{"compound": "adsorbed palladium cluster of 5 atoms on the clean Ti-terminated TiN(111) surface", "system": "lowest form found, unreacted with the surface", "method": "RPBE", "remark": "the same calculation in r2SCAN+rVV10 missed its lab check; a larger cell may hold a lower, longer shape; the program warned about an electronic state; the slab's magnetism may be an artefact", "Eb = [n E_adatom/slab − E_cluster/slab − (n − 1) E_slab]/n [eV]": 0.11, "energy to remove one atom from the cluster as an isolated adatom [eV]": 0.14}
{"compound": "Sn3 cluster adsorbed on Si(111) with 1 ML H (H to top Si atom ratio of 1:1)", "system": "lowest form found, unreacted with the surface", "method": "r2SCAN+rVV10", "remark": "this method missed its lab check; rests on an intact structure that is metastable against reacting with the surface", "Eb = [n E_adatom/slab − E_cluster/slab − (n − 1) E_slab]/n [eV]": 1.27, "energy to remove one atom from the cluster as an isolated adatom [eV]": 2.24, "E_bind per atom, free-atom reference (positive = stable) [eV]": 2.07}